DFT results

rev-vdW-DF2//r2SCAN+rVV10 run on amorphous SiO2 surface of 4.1 OH/nm² carrying the O-WF5* product of the WF6 step O-H* + WF6 → O-WF5* + HF, reaction WF5* + H2 → WHF4* + HF, 1.45 nm² supercell (remark: not checked against measurements; one patch of a glass that a learned potential made; the reference surface relaxed to a lower form; the slab has a lower form) finished: activation barrier (from the adsorbed state) = 1.67 eV, transition-state energy (relative to the separated reactants) = 1.62 eV, reaction energy (from the separated reactants to the adsorbed products) = 1.28 eV, reaction energy (from the separated reactants to the separated products) = 1.49 eV, reaction energy (from the separated reactants to the separated products, with the surface annealed) = 1.41 eV, desorption energy of the gaseous product = 0.21 eV
r2SCAN+rVV10 run on one Nb atom on free-standing monolayer h-BN with a single B vacancy whose 3 rim atoms are replaced by O, where it lands, in a periodic sheet of 71 atoms finished: highest filled level relative to the vacuum (on the atom's side) = -3.05 eV, lowest empty level relative to the vacuum (on the atom's side) = -1.96 eV
r2SCAN run on amorphous indium gallium zinc oxide with an atomic ratio of In:Ga:Zn = 4:1:1, Zn atom (bonded to 4 O; 2.71 Å from the defect) at interstitial H (charge +1; as a hydroxyl; nearest metals In at 2.4 Å, In at 2.6 Å, In at 2.7 Å, Zn at 2.7 Å and In at 3.1 Å) (remark: such values missed their lab check; a learned potential made the glass) finished: quadrupole coupling C_Q of ⁶⁷Zn = -15.0 MHz, field-gradient asymmetry η = 0.40
ωB97M-V//r2SCAN+rVV10 run on fluorinated wurtzite ZnO(10-10), with 11.9 F per nm², reaction Zn* + 2 F* + 2 HBr(g) → Zn vacancy + ZnBr2(g) + 2 HF(g) at a top Zn atom (originally bonded to 4 F and 1 O), 1.34 nm² cell (remark: r2SCAN+rVV10 missed its lab check on which materials etch; the surface is metastable, as it has a lower form) finished: overall reaction energy per atom removed = 0.97 eV
scalar-relativistic MP2 run on isolated Ni⁰–Y⁰ atom pair, zero of energy at infinitely separated atoms, lowest electronic state obtained (remark: not checked against measurements) finished: interaction energy (0.8 Å apart) = 298.6 eV, interaction energy (0.9 Å apart) = 172.1 eV
r2SCAN run on GaP, Li(i) center, at the lowest point of the migration energy curve (remark: not checked against measurements) finished: relaxation volume (charge +1, Fermi level at the valence band top) = 8.8 Å³, relaxation volume (charge +1, Fermi level at the conduction band bottom) = 5.7 Å³
rev-vdW-DF2 run on clean Cu(111), ordered monolayer of the phosphonic acid C6H2F5O3P (R-PO(OH)2 → RPO3H* + ½ H2, R = pentafluorophenyl), 3.64 × 10¹⁴ molecules/cm², 2 per cell (remark: this kind of calculation missed its lab check; such tilts were far too large) finished: mean tilt of the tails from the surface normal = 28 degrees
ωB97M-V/SMD//B3LYP-D4 run on H3PO4-induced splitting of Si(OH)3-NHBH2 (SiBN model cluster) at its Si–N bond under aqueous conditions, microsolvated by 3 additional H2O, c(etchant) = 1 mol/L, direct path without an adduct (remark: this method missed its lab check; ωB97M-V's Si-N barriers are far below those from measured etch rates) finished: Gibbs energy barrier at 25 °C (largest rise from the reactants or any minimum reached first) = 99.5 kJ/mol, log10 of the Eyring rate per bond in s⁻¹ (25 °C, 1 mol/L of etchant) = -4.6, log10 of the second-order Eyring rate constant per bond in L mol⁻¹ s⁻¹ (25 °C, dilute limit) = -4.6